When the Sc-Zn-Ga compound ScZn2Ga3 [Cmmm] is calculated with r²SCAN, the theoretical band gap is 0.00 eV. We ran r2SCAN+rVV10 on RbTl2TmCl6 [R-3] (remark: 4f levels left out) and found that its theoretical band gap is 4.44 eV. We ran HSE on TlVO9S2 [P2_12_12_1] and found that its theoretical band gap is 2.72 eV. When URbGeO5 [C2/c] is calculated with HSE, the theoretical band gap is 3.86 eV. We ran HSE on CaPtO3 [Cmcm] and found that its theoretical band gap is 3.09 eV. When scandium gold phosphide (ScAuP2) [P4/nmm] is calculated with r²SCAN, the theoretical band gap is 0.00 eV. When Ag3PbCl2F6 [C2/m] is calculated with HSE, the theoretical band gap is 0.00 eV. When BaLaCuCmO5 [Cmmm] is calculated with HSE, the theoretical band gap is 3.30 eV. We ran r²SCAN on TlYC2O6 [C2/c] and found that its theoretical band gap is 4.79 eV. When sodium indium gallium oxide (Na4In3GaO8) [R-3m] is calculated with HSE, the theoretical band gap is 3.75 eV. When the Fe-Ni-Pt compound FeNi6Pt [P4/mmm] is calculated with HSE, the theoretical band gap is 0.00 eV. When CrTeSe [C2/m] is calculated with HSE, the theoretical band gap is 0.00 eV. When potassium yttrium zirconium selenide (K3Y3ZrSe8) [R-3m] is calculated with HSE, the theoretical band gap is 2.23 eV. When mercury cadmium sulfide (HgCdS2) [Pmn2_1] is calculated with HSE, the theoretical band gap is 1.24 eV. We ran HSE on cesium potassium neptunium oxide (Cs3K2NpO6) [C2/m] and found that its theoretical band gap is 3.28 eV. When FeCm3O6 [Cmc2_1] is calculated with HSE, the theoretical band gap is 3.70 eV. When NaYSiS4 [P21] is calculated with HSE, the theoretical band gap is 3.76 eV. When rubidium lithium lead oxide (Rb2Li2PbO4) [C2/m] is calculated with HSE, the theoretical band gap is 2.99 eV. We ran HSE on Ba2InTe4 [P-1] and found that its theoretical band gap is 1.17 eV. We ran HSE on cerium uranium plutonium phosphide (Ce2UPu3P6) [C2/m] and found that its theoretical band gap is 0.00 eV. We ran HSE on rubidium scandium neptunium sulfide (Rb3Sc3NpS8) [R-3m] and found that its theoretical band gap is 2.82 eV. We ran r²SCAN on calcium scandium plutonium oxide (CaScPu2O8) [Pmmn] and found that its theoretical band gap is 0.88 eV. When SrV2O6 (strontium metavanadate) [C2/c] is calculated with HSE, the theoretical band gap is 4.79 eV. When Ba6Sb3As [P21/c] is calculated with HSE, the theoretical band gap is 1.36 eV.